{"compound": "La2MgIn", "space_group": "Pmmm", "method": "r²SCAN", "ε2^inter(0.5 eV)": 72, "ε2^inter(0.75 eV)": 45, "ε2^inter(1 eV)": 34, "ε2^inter(1.25 eV)": 31, "ε2^inter(1.5 eV)": 22, "ε2^inter(2 eV)": 23}
{"compound": "Ba3Pd4Al7", "space_group": "C2/m", "method": "r²SCAN", "occupation n_5p per Ba atom": 6.0, "occupied Ba 5p band centre relative to EF [eV]": -13.73, "occupation n_4d per Pd atom": 9.4, "occupied Pd 4d band centre relative to EF [eV]": -3.45, "occupation n_3p per Al atom": 2.4, "occupied Al 3p band centre relative to EF [eV]": -2.77}
{"compound": "Ba3Al2F12", "space_group": "Pnnm", "method": "r²SCAN", "C11 [GPa]": 116, "C12 [GPa]": 36.2, "C13 [GPa]": 33.0, "C22 [GPa]": 115, "C23 [GPa]": 44.9, "C33 [GPa]": 134}
{"compound": "Ga2Ti2O7", "space_group": "P2_1/c", "method": "r²SCAN", "average Bader charge of Ga [e]": 2.01, "average Bader charge of Ti [e]": 2.29, "average Bader charge of O [e]": -1.23}
{"compound": "Rb2LiTaSe4", "space_group": "Fddd", "method": "r2SCAN+rVV10", "Ta–Se nearest-neighbor distance [angstrom]": 2.40, "Li–Se nearest-neighbor distance [angstrom]": 2.56, "Rb–Se nearest-neighbor distance [angstrom]": 3.57}
{"compound": "MgInAlO4", "space_group": "P4122", "method": "r²SCAN", "average Bader charge of Mg [e]": 1.75, "average Bader charge of In [e]": 1.87, "average Bader charge of Al [e]": 2.59, "average Bader charge of O [e]": -1.55}
{"compound": "Zr3Ni2Rh2As4", "space_group": "Pm", "method": "r²SCAN", "Zr 4d contribution to N(EF) in states per eV per Zr atom": 0.82, "Ni 3d contribution to N(EF) in states per eV per Ni atom": 0.66, "Rh 4d contribution to N(EF) in states per eV per Rh atom": 1.15, "As 4s contribution to N(EF) in states per eV per As atom": 0.020, "As 4p contribution to N(EF) in states per eV per As atom": 0.37}
{"compound": "Ni14RhGa", "space_group": "Amm2", "method": "r²SCAN", "EFG Vzz (Rh) [×10²¹ V/m²]": 2.17, "asymmetry parameter of the electric field gradient at Rh": 0.57, "EFG Vzz (Ga) [×10²¹ V/m²]": -3.60, "asymmetry parameter of the electric field gradient at Ga": 0.16, "unsigned quadrupole coupling constant (QCC) of Ga [MHz]": 14.9, "highest Ga NQR frequency [MHz]": 7.48}
{"compound": "RhIr2Zn3Ga3", "space_group": "P-62m", "method": "r²SCAN", "reflection dip wavelength λ_dip [nm]": 560, "R at the reflectance dip [%]": 47}
{"compound": "Ba3TeS2", "space_group": "P-3m1", "method": "r2SCAN+rVV10", "volume [Å³/atom]": 36}
{"compound": "Rb2TlGa3F12", "space_group": "R-3m", "method": "HSE06", "calculated minimum vertical gap between the valence and conduction bands [eV]": 6.12, "calculated fundamental gap including spin–orbit effects [eV]": 5.92, "calculated spin-orbit-corrected direct band-gap energy [eV]": 6.03}
{"compound": "BaCaO2", "space_group": "Pnma", "method": "r²SCAN", "bulk modulus B0 [GPa]": 84}
{"compound": "AcPd2F8", "space_group": "Immm", "method": "r²SCAN", "abs. cross section per particle volume (small sphere in water, 400–700 nm) [μm²/μm³]": 23, "abs. cross section per particle volume (small sphere in water, 700–1350 nm) [μm²/μm³]": 9.5}
{"compound": "Pd3Cd2In", "space_group": "Cmmm", "method": "r²SCAN", "mean Bader atomic volume of palladium [Å³]": 18.2, "mean Bader atomic volume of cadmium [Å³]": 16.0, "mean Bader atomic volume of indium [Å³]": 15.9}
{"compound": "PdCuAu2", "space_group": "P4/mmm", "method": "r²SCAN", "D(EF) [per eV per atom]": 0.30}
{"compound": "C5H16CrN2O4", "space_group": "P-1", "method": "r2SCAN+rVV10", "volume [Å³/atom]": 8}
{"compound": "Ca2IrZn", "space_group": "R3m", "method": "r2SCAN+rVV10", "average Bader charge of Ca [e]": 1.16, "average Bader charge of Ir [e]": -2.13, "average Bader charge of Zn [e]": -0.19}
{"compound": "HgMnGa4S8", "space_group": "P-4", "method": "r²SCAN", "occupation n_5d per Hg atom": 9.9, "barycentre of the filled part of the Hg 5d band referenced to the valence band edge Ev [eV]": -6.20, "occupation n_3d per Mn atom": 5.3, "barycentre of the filled part of the Mn 3d band referenced to the valence band edge Ev [eV]": -2.26, "occupation n_4s per Ga atom": 1.0, "barycentre of the filled part of the Ga 4s band referenced to the valence band edge Ev [eV]": -7.59}
{"compound": "C14H10BrN3O3S", "space_group": "P-1", "method": "r2SCAN+rVV10", "convex hull distance ΔE_hull [meV atom⁻¹]": 354, "cohesive energy (E_coh) [eV per atom]": 5.04, "theoretical density [g/cc]": 1.80}
{"compound": "Sr4SbP2", "space_group": "I-42d", "method": "r2SCAN+rVV10", "average Bader charge of Sr [e]": 1.38, "average Bader charge of Sb [e]": -1.75, "average Bader charge of P [e]": -1.89}
{"compound": "Ta6CrRh", "space_group": "I4/mmm", "method": "r²SCAN", "remark": "metallic, and in good metals electrons carry most of the heat", "ratio of bulk modulus to shear modulus": 2.65, "longitudinal wave velocity [km/s]": 4.66, "shear sound velocity [km/s]": 2.33, "average speed of sound [km/s]": 2.62, "ΘD [K]": 305, "amorphous limit of the lattice thermal conductivity [W/(m K)]": 0.80}
{"compound": "Cr2CoB2", "space_group": "P4/mbm", "method": "r²SCAN", "remark": "metallic, and in good metals electrons carry most of the heat", "ratio of bulk modulus to shear modulus": 1.42, "longitudinal wave velocity [km/s]": 8.49, "shear sound velocity [km/s]": 5.12, "average speed of sound [km/s]": 5.66, "ΘD [K]": 812, "amorphous limit of the lattice thermal conductivity [W/(m K)]": 2.4}
{"compound": "η-carbide-type Ti3Zn3O", "method": "r²SCAN", "EFG Vzz (Ti) [×10²¹ V/m²]": -0.95, "asymmetry parameter of the electric field gradient at Ti": 0.58, "unsigned quadrupole coupling constant (QCC) of Ti [MHz]": 5.69, "highest Ti NQR frequency [MHz]": 1.18, "EFG Vzz (O) [×10²¹ V/m²]": 0.05, "asymmetry parameter of the electric field gradient at O": 0.00}
{"compound": "Li3Ge2Cl7", "space_group": "Cmc21", "method": "r²SCAN", "volume [Å³/atom]": 22}